crystal, space group, theory, result
RbKCo₂Br₆, C2/c, r²SCAN+U+rVV10, formation energy per atom -1.17 eV/atom
Ca₆Bi₃P, C2/m, r²SCAN+rVV10, volume 34.7 Å^3/atom
Ba₂AlRuO₆, Fm3̄m, r2SCAN, separation of the two highest valence bands in the VBM spin channel 0.32 eV
potassium tetrafluoroferrate(III) (KFeF₄), Cmcm, r²SCAN+U, "pressure derivative of the band gap -15.0 meV/GPa; computed derivative of the band gap with respect to ln V 0.66 eV; computed direct-gap volume deformation potential aV 0.67 eV; normalized volume derivative of the magnetic moment, (V/M)(dM/dV) 0.01; B 43.9 GPa"
CoPt₄Cu₂, Cmmm, r2SCAN, density of states at the Fermi level with spin-orbit coupling 0.72 per eV per atom; E_coh (SOC) 4.78 eV/atom
Na₃SnSi₃O₉F, C2/m, HSE06, computed band-gap energy 5.98 eV
Ca3Au2Sb2, C2/m, r²SCAN+rVV10, R(450 nm) 50 %; R(550 nm) 42 %; R(633 nm) 37 %; R(650 nm) 37 %
LuSn₂, Cmcm, r2SCAN, number of electrons in occupied 5p states per Sn atom 2.6; centre of gravity of the occupied Sn 5p states with respect to the Fermi energy -2.84 eV